Relaxed structures from a DFT study of S on C's site at the perfect screw dislocation in SiC (F-43m)

They can include metastable forms and reference structures, such as a clean host or a free molecule. Learned potentials proposed many of the starting structures, and made any amorphous part.

The defect in the dipole's cell (C287SSi288, charge -2), relaxed in r2SCAN:
576
Lattice="16.3671 -15.1168 1.5399 15.8743 15.1168 -1.5401 0 0 12.3218" pbc="T T T"
Si 23.154 7.874 -0.741
C 10.646 7.182 -0.572
C 21.36 7.28 -0.588
Si 10.645 5.302 -0.525
Si 12.427 7.828 -0.466
Si 19.552 10.427 -0.456
C 14.235 4.705 -0.39
C 19.583 4.758 -0.444
Si 16.01 5.356 -0.384
C 16.003 7.242 -0.414
Si 17.781 7.891 -0.441
C 12.427 9.711 -0.434
C 17.773 9.779 -0.397
Si 14.199 10.364 -0.363
Si 14.26 2.819 -0.282
C 14.181 12.248 -0.246
Si 15.941 12.909 -0.215
C 10.919 -0.394 0.045
Si 31.347 0.306 0.03
C 15.885 14.795 -0.015
Si 26.027 0.231 0.073
Si 4.421 0.368 0.075
Si 23.048 0.452 0.136
C 19.769 -2.812 0.294
Si 10.876 -2.282 0.296
Si 21.545 -2.152 0.342
C 4.373 2.249 0.303
Si 27.69 2.787 0.355
C 9.125 -2.989 0.527
C 25.916 2.132 0.471
Si 6.147 2.867 0.505
Si 9.095 -4.817 0.607
C 6.144 4.753 0.582
C 23.411 -5.352 0.66
Si 24.062 5.352 0.706
C 24.065 7.239 0.747
C 7.284 -5.36 0.847
Si 7.94 5.336 0.811
C 7.947 7.222 0.766
Si 25.217 -4.787 0.927
C 22.257 4.795 0.926
Si 9.748 7.809 0.933
C 25.227 -2.928 1.02
Si 22.266 2.933 1.012
Si 20.461 7.914 0.988
C 20.459 9.801 1.039
Si 5.421 -2.139 1.148
C 8.269 -0.46 1.123
C 9.803 2.143 1.069
C 11.553 4.678 1.059
Si 13.333 5.324 1.126
Si 18.683 5.383 1.103
C 13.326 7.208 1.091
C 18.68 7.27 1.081
Si 15.104 7.859 1.128
Si 11.532 10.328 1.1
C 3.651 -2.799 1.207
Si 26.981 -2.274 1.241
C 20.498 2.248 1.205
Si 11.575 2.792 1.17
C 16.907 4.735 1.164
C 15.096 9.742 1.169
Si 16.868 10.397 1.171
C 15.16 2.192 1.293
Si 16.927 2.849 1.268
C 16.842 12.281 1.289
Si 20.489 0.352 1.425
C 13.466 -0.353 1.547
C 26.953 -0.389 1.549
C 18.743 -0.292 1.515
Si 9.945 0.266 1.459
Si 15.217 0.306 1.496
C 5.316 -0.257 1.583
Si 1.754 0.338 1.558
Si 28.697 0.273 1.591
Si 13.516 -2.237 1.743
C 15.413 -12.921 1.762
Si 17.177 -12.267 1.781
C 17.081 -2.834 1.758
Si 18.847 -2.175 1.766
C 28.616 2.163 1.833
Si 3.475 2.875 1.846
C 17.157 -10.378 1.886
Si 13.577 -9.791 1.929
Si 18.932 -9.733 1.944
Si 15.347 -7.256 1.923
C 15.338 -5.37 1.883
Si 17.112 -4.719 1.877
C 11.753 -2.888 1.852
C 11.798 -10.435 1.998
C 13.569 -7.903 1.963
C 18.929 -7.845 1.967
C 20.711 -5.316 2.007
Si 11.764 -4.771 1.962
C 22.509 -2.785 2.025
Si 8.178 -2.247 2.014
Si 9.983 -7.281 2.13
Si 20.712 -7.205 2.059
C 9.986 -5.403 2.128
Si 22.507 -4.689 2.132
Si 6.995 0.442 2.111
C 7.052 2.306 2.098
Si 24.985 2.83 2.132
C 24.983 4.716 2.178
Si 23.156 7.886 2.339
Si 6.375 -4.692 2.449
C 8.86 4.692 2.423
C 26.125 -5.444 2.481
C 6.385 -2.792 2.544
Si 24.318 -2.237 2.527
Si 23.044 0.521 2.524
C 23.183 2.383 2.543
Si 8.859 2.802 2.49
Si 21.356 5.41 2.501
C 10.648 7.186 2.512
C 21.36 7.29 2.494
C 19.578 4.764 2.635
Si 10.65 5.305 2.558
Si 12.428 7.827 2.616
Si 17.779 7.889 2.639
Si 19.55 10.422 2.623
Si 19.59 2.878 2.736
C 14.231 4.7 2.691
Si 16.007 5.353 2.696
C 16.002 7.239 2.667
C 12.427 9.71 2.651
C 17.772 9.775 2.684
Si 14.199 10.362 2.72
C 27.9 -2.91 2.758
Si 2.73 -2.175 2.812
C 12.477 2.158 2.773
C 17.822 2.227 2.826
Si 14.252 2.812 2.798
C 14.179 12.247 2.839
Si 29.656 -2.244 2.858
Si 15.94 12.907 2.869
C 21.392 -0.255 3.017
Si 12.528 0.276 3.038
Si 17.853 0.339 3.016
C 10.726 -0.377 3.13
C 29.624 -0.357 3.071
C 2.633 -0.292 3.066
C 16.11 -0.322 3.061
Si 31.362 0.304 3.102
Si 4.365 0.359 3.147
C 15.882 14.794 3.074
Si 26.079 0.268 3.152
C 18.077 -12.891 3.3
Si 14.509 -12.3 3.338
C 14.416 -2.867 3.299
Si 16.176 -2.207 3.261
C 14.482 -10.41 3.443
Si 16.257 -9.761 3.435
C 18.017 -5.339 3.444
Si 14.439 -4.751 3.414
C 19.766 -2.799 3.371
Si 10.833 -2.252 3.377
Si 21.537 -2.129 3.42
C 24.372 -0.437 3.43
C 4.372 2.251 3.384
Si 27.703 2.799 3.432
C 19.829 -10.357 3.491
C 16.248 -7.874 3.464
Si 12.672 -7.281 3.52
Si 18.026 -7.226 3.489
C 12.667 -5.399 3.487
Si 19.796 -4.689 3.498
C 25.933 2.153 3.542
Si 10.898 -9.797 3.581
Si 21.609 -9.727 3.626
C 10.891 -7.917 3.626
C 21.61 -7.846 3.632
C 9.044 -2.817 3.603
Si 6.136 2.922 3.596
C 23.411 -5.364 3.734
Si 9.066 -4.74 3.684
C 6.14 4.782 3.669
Si 23.404 -7.248 3.787
Si 24.052 5.356 3.782
C 7.947 7.226 3.846
C 24.061 7.242 3.826
C 7.279 -5.339 3.928
Si 7.944 5.342 3.892
Si 25.223 -4.817 3.973
C 25.252 -2.982 4.038
C 22.245 4.797 4.014
Si 9.746 7.817 4.016
Si 22.254 2.923 4.079
C 11.548 4.668 4.143
Si 20.456 7.916 4.069
C 20.452 9.797 4.122
Si 5.424 -2.158 4.226
C 9.783 2.115 4.173
C 16.905 4.735 4.245
Si 13.331 5.318 4.209
Si 18.679 5.385 4.183
C 13.325 7.204 4.173
C 18.677 7.269 4.163
Si 15.104 7.857 4.21
Si 11.529 10.332 4.183
C 3.651 -2.808 4.285
Si 27.005 -2.286 4.297
C 20.482 2.259 4.279
Si 11.565 2.777 4.26
Si 16.922 2.85 4.345
C 15.097 9.741 4.25
Si 16.87 10.397 4.252
C 15.157 2.192 4.371
C 16.846 12.283 4.37
Si 20.485 0.368 4.492
C 13.461 -0.357 4.596
C 27.039 -0.397 4.573
C 5.258 -0.29 4.64
C 18.736 -0.286 4.587
Si 15.206 0.304 4.557
Si 28.742 0.274 4.646
Si 6.977 0.416 4.625
Si 9.899 0.24 4.719
Si 1.757 0.338 4.652
C 15.417 -12.923 4.842
C 17.078 -2.833 4.84
Si 13.51 -2.241 4.812
Si 18.84 -2.17 4.843
Si 17.179 -12.268 4.861
C 11.748 -2.895 4.91
C 28.622 2.161 4.909
Si 3.474 2.874 4.93
C 17.157 -10.381 4.966
Si 13.579 -9.787 5.009
Si 18.931 -9.737 5.024
C 13.57 -7.901 5.045
C 18.925 -7.851 5.047
Si 15.347 -7.255 5.005
C 15.337 -5.37 4.965
Si 11.761 -4.775 5.03
Si 17.11 -4.72 4.958
C 11.801 -10.427 5.08
Si 20.708 -7.217 5.137
C 20.7 -5.331 5.084
C 22.481 -2.828 5.082
C 24.36 -0.459 5.141
Si 9.981 -7.281 5.192
C 9.983 -5.403 5.178
Si 22.49 -4.717 5.201
C 7.042 2.24 5.157
Si 24.956 2.81 5.177
Si 8.172 -2.298 5.271
C 24.965 4.704 5.252
Si 24.285 -2.304 5.438
Si 23.152 7.88 5.42
Si 6.365 -4.704 5.539
C 8.85 4.69 5.502
C 26.117 -5.426 5.559
C 6.366 -2.819 5.648
C 8.261 -0.468 5.61
C 23.142 2.288 5.569
Si 8.839 2.797 5.57
Si 10.644 5.304 5.638
Si 21.347 5.423 5.572
C 10.644 7.188 5.59
C 21.355 7.295 5.576
C 19.574 4.767 5.717
C 16.004 7.241 5.749
Si 12.427 7.828 5.696
Si 17.782 7.891 5.721
C 12.424 9.712 5.729
Si 19.553 10.427 5.707
C 27.883 -2.902 5.844
Si 19.582 2.882 5.809
C 14.236 4.705 5.773
Si 16.011 5.356 5.778
C 17.774 9.778 5.766
Si 14.198 10.363 5.8
Si 2.735 -2.17 5.894
Si 29.647 -2.247 5.941
C 12.496 2.161 5.856
C 17.816 2.227 5.907
Si 14.26 2.819 5.88
C 14.178 12.247 5.917
Si 15.939 12.907 5.948
Si 26.016 0.246 6.044
Si 23.017 0.464 6.012
C 16.088 -0.322 6.14
C 21.316 -0.305 6.053
Si 12.613 0.276 6.117
Si 17.834 0.338 6.086
C 15.879 14.794 6.149
C 10.919 -0.393 6.207
C 29.606 -0.359 6.157
C 2.663 -0.287 6.154
Si 31.351 0.303 6.19
Si 4.422 0.368 6.237
Si 16.168 -2.208 6.341
C 18.076 -12.891 6.383
Si 14.512 -12.298 6.417
C 14.405 -2.864 6.379
C 14.482 -10.411 6.523
Si 16.257 -9.763 6.515
C 16.246 -7.877 6.544
C 18.011 -5.346 6.524
Si 14.434 -4.75 6.495
C 19.753 -2.818 6.45
Si 10.876 -2.281 6.458
Si 21.516 -2.165 6.478
C 4.374 2.249 6.465
Si 27.683 2.782 6.497
C 19.828 -10.358 6.573
Si 12.666 -7.28 6.6
Si 18.023 -7.231 6.569
C 12.657 -5.394 6.568
Si 19.788 -4.705 6.578
C 25.891 2.123 6.586
Si 10.887 -9.8 6.658
Si 21.607 -9.723 6.717
C 10.88 -7.909 6.705
C 21.607 -7.843 6.716
C 9.126 -2.987 6.689
Si 6.147 2.867 6.667
C 6.144 4.754 6.743
C 23.401 -5.36 6.811
Si 9.095 -4.814 6.768
Si 23.403 -7.249 6.869
Si 24.06 5.359 6.861
C 7.945 7.227 6.926
C 24.064 7.242 6.908
C 7.284 -5.355 7.009
Si 25.201 -4.784 7.039
Si 7.94 5.338 6.972
C 25.193 -2.876 7.076
Si 22.243 2.966 7.128
C 22.249 4.813 7.077
Si 9.742 7.827 7.088
C 9.803 2.145 7.231
C 11.553 4.681 7.221
C 18.68 7.271 7.246
Si 20.461 7.916 7.154
C 20.46 9.802 7.204
Si 5.422 -2.139 7.31
C 8.269 -0.459 7.285
Si 11.575 2.794 7.332
C 16.908 4.735 7.328
Si 13.333 5.325 7.289
Si 18.682 5.386 7.268
C 13.326 7.21 7.253
Si 15.104 7.859 7.29
C 15.095 9.743 7.331
Si 11.524 10.342 7.255
Si 16.868 10.397 7.333
C 3.652 -2.799 7.37
Si 26.972 -2.262 7.374
C 20.484 2.252 7.351
Si 16.926 2.85 7.432
Si 20.418 0.352 7.547
C 15.16 2.192 7.458
C 16.841 12.281 7.451
C 26.882 -0.375 7.624
Si 9.946 0.266 7.622
C 13.465 -0.353 7.712
C 5.317 -0.257 7.745
C 18.705 -0.3 7.663
Si 1.751 0.337 7.722
Si 15.214 0.305 7.662
Si 28.685 0.276 7.708
C 15.412 -12.924 7.923
Si 17.177 -12.269 7.943
C 17.076 -2.838 7.92
Si 13.515 -2.238 7.906
Si 18.838 -2.182 7.927
C 17.155 -10.381 8.047
C 15.335 -5.373 8.044
Si 17.108 -4.723 8.039
C 11.753 -2.889 8.014
C 28.6 2.162 7.984
Si 3.474 2.874 8.008
Si 13.573 -9.794 8.087
Si 18.929 -9.737 8.105
C 13.566 -7.906 8.123
C 18.923 -7.851 8.128
Si 15.344 -7.259 8.084
Si 11.764 -4.771 8.123
C 11.789 -10.439 8.154
Si 20.705 -7.219 8.22
C 20.695 -5.333 8.167
C 22.477 -2.834 8.171
Si 8.179 -2.247 8.176
Si 9.983 -7.28 8.29
C 9.986 -5.402 8.289
Si 22.482 -4.734 8.289
Si 6.996 0.443 8.273
C 7.052 2.308 8.26
Si 24.982 2.817 8.254
C 24.979 4.704 8.331
Si 22.909 0.587 8.356
Si 23.157 7.882 8.502
C 26.106 -5.406 8.627
Si 6.375 -4.691 8.612
Si 24.281 -2.482 8.607
C 23.162 2.368 8.637
C 8.859 4.696 8.584
C 6.385 -2.792 8.707
Si 8.859 2.804 8.652
Si 10.647 5.313 8.716
Si 21.361 5.402 8.668
C 10.642 7.2 8.668
C 21.362 7.283 8.66
C 19.583 4.761 8.798
C 16.002 7.239 8.829
Si 12.425 7.836 8.774
Si 17.78 7.889 8.802
C 12.419 9.721 8.806
C 17.772 9.775 8.846
Si 19.55 10.422 8.786
C 27.876 -2.889 8.908
C 12.479 2.158 8.935
Si 19.596 2.876 8.901
C 14.232 4.701 8.853
Si 16.008 5.353 8.859
Si 14.195 10.368 8.879
Si 2.729 -2.176 8.974
Si 29.643 -2.239 9.014
C 17.829 2.225 8.99
Si 14.253 2.813 8.962
C 14.171 12.254 8.995
Si 15.935 12.91 9.027
C 21.387 -0.249 9.097
C 29.585 -0.352 9.22
C 2.631 -0.292 9.227
C 16.116 -0.323 9.228
Si 12.53 0.276 9.202
Si 17.859 0.337 9.188
C 15.87 14.797 9.23
C 10.727 -0.377 9.292
Si 26.231 0.339 9.293
Si 31.343 0.305 9.259
Si 4.364 0.359 9.309
Si 16.178 -2.209 9.426
S 24.276 -0.502 9.428
C 18.076 -12.892 9.462
Si 14.504 -12.301 9.495
C 14.417 -2.868 9.461
C 19.773 -2.799 9.53
Si 10.834 -2.253 9.539
C 4.371 2.251 9.546
C 14.477 -10.412 9.603
Si 16.255 -9.763 9.595
C 16.246 -7.875 9.625
C 12.666 -5.4 9.648
C 18.016 -5.339 9.605
Si 14.439 -4.752 9.576
Si 21.549 -2.138 9.585
Si 27.708 2.812 9.593
C 19.828 -10.358 9.653
Si 10.894 -9.801 9.738
Si 12.671 -7.283 9.68
Si 18.025 -7.228 9.651
Si 19.797 -4.693 9.664
C 25.924 2.159 9.686
Si 21.609 -9.728 9.788
C 10.889 -7.92 9.785
C 21.609 -7.847 9.793
Si 9.067 -4.742 9.846
C 9.045 -2.818 9.765
Si 6.136 2.922 9.757
C 6.14 4.783 9.831
C 23.407 -5.364 9.898
Si 24.059 5.341 9.949
Si 23.403 -7.248 9.952
C 7.947 7.23 10.009
C 24.064 7.23 9.987
C 7.28 -5.342 10.09
Si 7.944 5.345 10.054
Si 25.22 -4.81 10.158
C 25.23 -2.958 10.222
C 22.263 4.761 10.173
Si 9.745 7.822 10.18
Si 20.458 7.91 10.233
C 9.783 2.116 10.333
Si 22.268 2.876 10.263
C 11.547 4.671 10.301
Si 18.684 5.381 10.348
C 13.323 7.208 10.33
C 18.679 7.266 10.325
C 20.453 9.793 10.283
Si 11.526 10.339 10.346
C 3.651 -2.809 10.447
Si 5.424 -2.158 10.388
C 20.497 2.247 10.44
Si 11.564 2.779 10.419
C 16.908 4.734 10.407
Si 13.329 5.321 10.368
Si 15.103 7.86 10.369
C 15.095 9.744 10.408
Si 16.869 10.399 10.411
Si 26.992 -2.274 10.465
C 15.162 2.191 10.534
Si 16.93 2.848 10.511
C 16.844 12.285 10.528
C 18.776 -0.286 10.749
Si 15.215 0.304 10.724
Si 20.542 0.365 10.655
C 13.466 -0.356 10.759
C 27.002 -0.385 10.772
C 5.258 -0.29 10.801
Si 1.75 0.338 10.81
Si 28.725 0.278 10.827
Si 6.977 0.416 10.785
Si 9.898 0.24 10.88
C 15.408 -12.923 11.001
Si 17.175 -12.269 11.021
C 17.088 -2.831 11.002
Si 13.512 -2.241 10.974
Si 18.857 -2.17 11.012
C 17.155 -10.381 11.126
C 15.339 -5.368 11.127
Si 17.114 -4.718 11.121
C 11.75 -2.896 11.072
C 28.615 2.167 11.072
Si 3.473 2.874 11.091
C 11.799 -10.424 11.24
Si 13.579 -9.786 11.171
Si 18.931 -9.735 11.185
C 13.57 -7.9 11.206
C 18.927 -7.849 11.208
Si 15.348 -7.254 11.167
C 20.707 -5.325 11.247
Si 11.762 -4.777 11.191
Si 20.711 -7.212 11.3
C 9.983 -5.406 11.339
C 22.506 -2.81 11.257
C 7.041 2.239 11.317
Si 9.981 -7.286 11.354
Si 22.501 -4.701 11.372
Si 8.171 -2.299 11.432
Si 24.961 2.781 11.385
C 24.973 4.686 11.419
C 26.115 -5.421 11.734
Si 6.365 -4.706 11.701
Si 24.315 -2.28 11.749
Si 8.838 2.796 11.73
C 8.85 4.689 11.663
Si 21.361 5.401 11.738
C 6.366 -2.82 11.809
C 8.261 -0.469 11.77
C 23.162 2.241 11.767
C 27.881 -2.895 12.006
C 12.496 2.161 12.015
Si 19.6 2.871 11.981
Si 2.734 -2.169 12.053
Si 29.643 -2.241 12.103
C 17.829 2.225 12.07
C 24.45 -0.548 12.161
C 21.364 -0.307 12.239
C 29.601 -0.355 12.328
C 2.661 -0.286 12.311
C 16.108 -0.32 12.302
Si 12.613 0.276 12.277
Si 17.867 0.337 12.255
C 18.074 -12.891 12.542
C 14.41 -2.863 12.539
Si 16.175 -2.206 12.503
Si 14.509 -12.296 12.58
C 14.482 -10.409 12.684
C 19.829 -10.356 12.734
Si 16.258 -9.761 12.676
C 16.248 -7.875 12.705
Si 18.027 -7.227 12.731
C 12.659 -5.394 12.729
C 18.018 -5.342 12.685
Si 14.436 -4.749 12.656
Si 19.797 -4.695 12.743
Si 10.888 -9.804 12.826
Si 12.667 -7.28 12.762
Si 21.608 -9.72 12.879
C 10.881 -7.911 12.867
C 21.61 -7.839 12.878
Si 23.404 -7.239 13.034
